* rhombohedral Ga3Cm(BO3)4 [R32, #155]: DFT (r2SCAN) nearest neighbours (B–O) 1.37 Å, nearest neighbours (Ga–O) 1.93 Å, nearest neighbours (Cm–O) 2.38 Å
* cubic AgBr6FeRb2 [Fm-3m, #225]: r2SCAN+U+rVV10 nearest neighbours (Fe–Br) 2.55 Å, nearest neighbours (Ag–Br) 2.76 Å, nearest neighbours (Rb–Br) 3.76 Å
* tetragonal CaMnSi [P4/nmm, #129]: DFT (r2SCAN) nearest neighbours (Mn–Si) 2.57 Å, nearest neighbours (Ca–Si) 3.09 Å
* graftonite-type iron(II) phosphate: r2SCAN+U nearest neighbours (P–O) 1.51 Å, nearest neighbours (Fe–O) 1.95 Å
* V2GeC [R3m]: DFT (r2SCAN) nearest neighbours (V–C) 2.03 Å, nearest neighbours (V–Ge) 2.60 Å
* monoclinic F5MoTl2 [C2/c, #15]: r2SCAN+U nearest neighbours (Mo–F) 2.05 Å, nearest neighbours (Tl–F) 2.67 Å
* triclinic Br8Li2NpSn [P-1, #2]: r2SCAN+rVV10 nearest neighbours (Li–Br) 2.49 Å, nearest neighbours (Np–Br) 2.73 Å, nearest neighbours (Sn–Br) 2.91 Å
* monoclinic Mo6PdTe6 [C2, #5]: r2SCAN+rVV10 nearest neighbours (Mo–Mo) 2.63 Å, nearest neighbours (Pd–Te) 2.65 Å, nearest neighbours (Mo–Te) 2.77 Å
* orthorhombic B10Ca2Mn [Pbam, #55]: DFT (r2SCAN) nearest neighbours (B–B) 1.68 Å, nearest neighbours (Mn–B) 2.15 Å, nearest neighbours (Ca–B) 2.85 Å
* monoclinic Ba3Ga4In7 [C2/m, #12]: DFT (r2SCAN) nearest neighbours (In–Ga) 2.82 Å, nearest neighbours (Ba–Ga) 3.42 Å
* monoclinic Au3Ir2La6Pt [C2/m, #12]: DFT (r2SCAN) nearest neighbours (La–Ir) 2.90 Å, nearest neighbours (La–Pt) 2.98 Å, nearest neighbours (La–Au) 3.13 Å
* orthorhombic CaMgPd [Pnma, #62]: DFT (r2SCAN) nearest neighbours (Mg–Pd) 2.75 Å, nearest neighbours (Ca–Pd) 3.10 Å
* orthorhombic BiSi2Sr6 [Immm, #71]: DFT (r2SCAN) nearest neighbours (Si–Si) 2.42 Å, nearest neighbours (Sr–Si) 3.18 Å, nearest neighbours (Sr–Bi) 3.52 Å
* Fr2Pt3S4 [Fmmm]: r2SCAN+rVV10 nearest neighbours (Pt–S) 2.36 Å, nearest neighbours (Fr–S) 3.71 Å
* monoclinic silver hexafluorogermanate [P21/c, #14]: DFT (r2SCAN) nearest neighbours (Ge–F) 1.80 Å, nearest neighbours (Ag–F) 2.49 Å
* trigonal IrNiO6Te [P-31c, #163]: r2SCAN+U nearest neighbours (Te–O) 1.96 Å, nearest neighbours (Ir–O) 1.99 Å, nearest neighbours (Ni–O) 2.12 Å
* rhombohedral Al9DyNi3 [R32, #155]: DFT (r2SCAN) nearest neighbours (Ni–Al) 2.31 Å, nearest neighbours (Dy–Al) 2.97 Å
* orthorhombic C4H9NO3 [P212121, #19]: r2SCAN+rVV10 nearest neighbours (H–O) 0.99 Å, nearest neighbours (H–N) 1.03 Å, nearest neighbours (C–H) 1.09 Å, nearest neighbours (C–O) 1.25 Å
* monoclinic Co3MgO14P4 [P21/c, #14]: r2SCAN+U nearest neighbours (P–O) 1.50 Å, nearest neighbours (Co–O) 2.02 Å, nearest neighbours (Mg–O) 2.17 Å
* tetragonal cesium tetratellurite [I-42d, #122]: DFT (r2SCAN) nearest neighbours (Te–O) 1.84 Å, nearest neighbours (Cs–O) 3.14 Å
* tetragonal CaIrRhSn2 [P4/nmm, #129]: DFT (r2SCAN) nearest neighbours (Ir–Sn) 2.59 Å, nearest neighbours (Rh–Sn) 2.61 Å, nearest neighbours (Ca–Sn) 3.40 Å
* monoclinic AsGeTe3Tl [P21/m, #11]: r2SCAN+rVV10 nearest neighbours (Ge–Te) 2.74 Å, nearest neighbours (As–Te) 2.75 Å, nearest neighbours (Tl–Ge) 3.25 Å
* Zr2NiCu [Pm]: DFT (r2SCAN) nearest neighbours (Ni–Cu) 2.58 Å, nearest neighbours (Zr–Ni) 2.67 Å, nearest neighbours (Zr–Cu) 2.68 Å
* orthorhombic B3Na3O9Pm2 [Amm2, #38]: DFT (r2SCAN) nearest neighbours (B–O) 1.36 Å, nearest neighbours (Na–O) 2.31 Å, nearest neighbours (Pm–O) 2.36 Å
* hexagonal BDy3O9W [P63, #173]: DFT (r2SCAN) nearest neighbours (B–O) 1.37 Å, nearest neighbours (W–O) 1.87 Å, nearest neighbours (Dy–O) 2.24 Å
* monoclinic Br5CdRbSn [C2/c, #15]: r2SCAN+rVV10 nearest neighbours (Cd–Br) 2.60 Å, nearest neighbours (Sn–Br) 2.86 Å, nearest neighbours (Rb–Br) 3.36 Å
* orthorhombic AlMg14Si [Amm2, #38]: DFT (r2SCAN) nearest neighbours (Mg–Si) 2.98 Å, nearest neighbours (Mg–Al) 2.99 Å, nearest neighbours (Mg–Mg) 3.03 Å
* tetragonal Mo2TiV5 [I4/mmm, #139]: DFT (r2SCAN) nearest neighbours (Ti–V) 2.65 Å, nearest neighbours (V–Mo) 2.65 Å, nearest neighbours (V–V) 2.65 Å
* orthorhombic InSc3 [Pmmn, #59]: DFT (r2SCAN) nearest neighbours (Sc–Sc) 3.11 Å, nearest neighbours (Sc–In) 3.12 Å
* monoclinic CuF6LiRu [Pc, #7]: DFT (r2SCAN) nearest neighbours (Ru–F) 1.94 Å, nearest neighbours (Li–F) 1.95 Å, nearest neighbours (Cu–F) 1.96 Å
* monoclinic AuCu5Pd12 [C2/m, #12]: DFT (r2SCAN) nearest neighbours (Pd–Pd) 2.61 Å, nearest neighbours (Pd–Cu) 2.67 Å, nearest neighbours (Pd–Au) 2.73 Å
* rhombohedral O12PaRb2Te3 [R-3m, #166]: DFT (r2SCAN) nearest neighbours (Te–O) 1.94 Å, nearest neighbours (Pa–O) 2.17 Å, nearest neighbours (Rb–O) 3.17 Å